DFT results

ZrCl$_3$ (space group P6$_3$/mcm) | LAK | μ$_{spin}$(Zr): 0.21 Bohr magnetons